Calculated properties

When B-precovered Mo(110) (23.2 B per nm²) with adsorbed MoCl (supercell area of 1.12 nm²) is calculated with RPBE//rev-vdW-DF2 (remark: the same calculation in rev-vdW-DF2 missed its lab check on clean surfaces), the formation energy (against Mo(s), HCl(g) and H2(g)) is -3.00 eV and the change in adsorption energy from the clean surface (positive if weaker) is -2.56 eV.

When the gas-phase ion-pair process e⁻ + AsH2(NH2) → AsH2⁺ + NH2⁻ + e⁻ is calculated with PBE0-D3(BJ)//ωB97X-D3(BJ) (remark: not checked against measurements), the thermochemical threshold energy at 0 K is 11.59 eV.

We ran HSE06 on r2SCAN+rVV10 geometries on the ferroelectric orthorhombic phase of HfO2 with 12.5% Ce on cation sites, the dopants filling neighbouring cation layers perpendicular to [010] one after another (homogeneous switching, Pca2_1 → Pbcm → Pca2_1 with O crossing the cation planes, stress-free Hf28Ce4O64 cell) and found that its calculated band gap (at the transition state) is 3.7 eV.

We ran PBEsol ΔSCF on r2SCAN+rVV10 geometries on a C atom (bonded to 2 H, C and Ga; one of 3 alike) of intact adsorbed GaEt3 on SiO2(101) (α-cristobalite, single SiOH: 4.9 nm⁻²) (0.61 nm⁻² coverage) (remark: not checked against measurements) and found that its core-level C 1s binding-energy shift (relative to C bonded to 2 H, C and Ga in gaseous GaEt3) is -0.68 eV.

When sulfur substituting for silicon at the B20 CoSi(001)–O-terminated α-quartz SiO2(0001) coincidence interface (1 solute per 1.54 nm², 8:7 surface unit cell match, twist angle 0°, SiO2 strain 2.9% and 1.8%) is calculated with GGA-PBEsol (remark: the same calculation in r2SCAN missed its lab check; an idealized interface, with no sites tried inside the SiO2; the partner has distorted; the host has moments that may be an artifact; the interface was relaxed in a higher electronic state; the conductor would break within itself first; the fracture surfaces are metastable; the bare oxygen-rich face may have a lower form), the Rice-Wang change in the work of separation per solute atom (negative if embrittling) (solute on the CoSi fracture surface) is -1.61 eV.

When the gas-phase dissociative ionization e⁻ + ZrF3(NMe2) → ZrF2(NMe2) + F⁺ + 2 e⁻ is calculated with PBE0-D3(BJ)//ωB97X-D3(BJ) (remark: not checked against measurements), the thermochemical threshold energy at 0 K is 23.93 eV.

When 4-atom Ru cluster on CH3-covered Si(111) with full coverage of one CH3 on each top-layer Si atom (putative global minimum, unreacted with the surface) is calculated with r2SCAN+rVV10 (remark: this method missed its lab check), the energy per atom relative to the bulk metal is 3.80 eV and the binding energy per atom against free atoms (positive if bound) is 2.88 eV.

When the gas-phase reaction MoO2Br2 + Si(NH2)(OSiH3)3 → MoO2(NHSi(OSiH3)3)Br + HBr (second reactant: a molecular model of an amino group on oxide; surface modeled: silicon oxynitride) is calculated with ωB97X-D3(BJ) (remark: another of the model's groups binds in the highest saddle, which may lie too low), the activation entropy at 298 K and 1 bar (from separated reactants, singlet path) is -228.5 J/(mol K) and the zero-point contribution to the activation enthalpy (from separated reactants, singlet path) is -5.7 kJ/mol.

When the reaction [C5H14NSi]* + Hf(OiPr)4 → OiPr* + [C5H14NSi]Hf(OiPr)3* (Hf(OiPr)4 = tetraisopropoxohafnium) at a full inhibitor layer of (dimethylamino)trimethylsilane (bound by SiMe3(NMe2) → SiC5H14N* + ½ H2; 2.0 per nm²) on bare W(110) (1.48 nm² cell) is calculated with r2SCAN+rVV10, the Bader charge of the reacting W atom at the transition state is 0.27 e, the Bader charge of the reacting N atom at the transition state is -1.48 e, the Bader charge of the reacting Hf atom at the transition state is 2.59 e and the Bader charge of the reacting O atom at the transition state is -1.23 e.

When the reaction SiHF3* → SiF3* + H* on Si-terminated hexagonal MoSi2(10-11) is calculated with rev-vdW-DF2 (remark: the saddle is mainly another motion than the bond's breaking), the Si-H distance in the transition state (breaking bond) is 1.50 Å, the magnitude of the transition state's imaginary frequency (rigid slab) is 53 cm-1, the net Bader charge on the adsorbate in the transition state is -0.09 e and the zero-point correction to the forward barrier is -0.03 eV.

We ran LAK on r2SCAN geometries on a Zn atom (bonded to 4 O; 3.71 Å from the defect) at interstitial H (charge +1; as a hydroxyl; nearest metals Zn at 2.2 Å, Zn at 2.4 Å, Zn at 2.5 Å, Ga at 2.5 Å and In at 2.7 Å) in amorphous In-Ga-Zn oxide (In:Ga:Zn = 1:1:2) (remark: such values missed their lab check; a learned potential made the glass) and found that its quadrupole coupling C_Q of ⁶⁷Zn is 8.8 MHz.

We ran HSE06 on silicon substituting for aluminum in sapphire (aluminum oxide) (charge 0, spin 1/2, about C3 symmetry, nucleus: Al with 6 O at 1.85 to 1.97 Å, 3.14 Å from the atom with the most spin, mean of 3 alike) (remark: this charge is never the stable one; the isotropic part lacks core polarization) and found that its isotropic ²⁷Al hyperfine coupling a is 7.06 MHz and its axial ²⁷Al hyperfine coupling b (A∥ = a + 2b) is 0.58 MHz.